Computed values

At the r2SCAN level, Sc4As3N in Pm-3m shows a theoretical density of 4.689 g/cm³, an average nearest-neighbor distance of 2.646 Å, an a-axis lattice constant of 5.292 Å, a mean bond length at the N site for 6-fold coordination of 2.646 Å and a mean bond length at the As site for 6-fold coordination of 2.646 Å.

According to r2SCAN, Ba2O5Tl2 in Ima2 has a ΔHf of -1.76 eV/atom.

At the SevenNet-l3i5 (machine-learned potential) level, B2Cr2In in Cmmm shows a ΔHf of -0.27 eV/atom.

According to HSE06, CdHg3MgTe5 in R3m has a calculated direct band gap of 0.576 eV.

At the r2SCAN level, AuCu4Sn in F-43m shows an electronic DOS in a window of about ±0.2 eV centered on the Fermi energy of 0.343 states/eV per atom, a ħω_p (directional average) of 7.285 eV and a direction-averaged ρλ of 9.015 10⁻¹⁶ Ω m².

According to r2SCAN, NbW in Fd-3m has an electronic DOS in a window of about ±0.2 eV centered on the Fermi energy of 0.650 states/eV per atom and a ⟨vF⟩ of 7.293 10⁵ m/s.

At the r²SCAN+rVV10 level, CuIr2Zn in P4mm (+1.5% uniaxial strain along [100], other dimensions held) shows an electronic DOS in a window of about ±0.2 eV centered on the Fermi energy of 0.712 states/eV per atom, a ⟨vF⟩ of 3.664 10⁵ m/s, a strain energy of 3.954 meV per atom and a longitudinal stress in uniaxial tension (+) or compression (−) of 6.040 GPa.

According to SevenNet-l3i5 (machine-learned potential), Cs3FH2 in Immm (+0.75% biaxial strain in the (001) plane) has a mean atomic volume of 33.6 Å^3/atom.